Computed values

r²SCAN run on SnRb₂F₆ in P3̄m1, trigonal (remark: doubtful) finished: c-axis length = 4.766 Å
MACE-MPA-0 (machine-learned potential) run on Sn₂Cd₃ZnO₈ in Pm, monoclinic (remark: doubtful: the cell and its end members may not have kept one structure) finished: excess enthalpy over a mechanical mixture of Pbam Cd₂SnO₄ and Pbam Zn₂SnO₄ = 25.65 meV atom⁻¹
GGA-PBEsol run on Ir₂MoZrSi₂ in Pmc2₁, orthorhombic, (010) surface plane, film 21.7 angstroms in thickness finished: workfunction = 3.90 eV
GGA-PBEsol run on MoReS4 in Pmmn, sheet, 2 layers finished: DOS near EF (about ±0.2 eV) = 0.457 states/eV per atom